Simulation summary

| Formula | System | Method | Remark | ⁶⁷Zn quadrupolar coupling constant C_Q [MHz] | Asymmetry ηQ of the quadrupole coupling tensor |
|---|---|---|---|---|---|
| InGaZnO₄ with an amorphous structure | Zn atom (bonded to 4 O; 3.62 Å from the defect) at interstitial H (charge -1; as a hydroxyl; nearest metals Ga at 2.3 Å, In at 2.8 Å, In at 2.9 Å, In at 3.2 Å and In at 3.3 Å) | r²SCAN | such values missed their lab check; a learned potential made the glass; it may ionize in a larger cell; metals trap two of the electrons, and in HSE06 such forms are almost never as stable as charge +1 | 27.5 | 0.55 |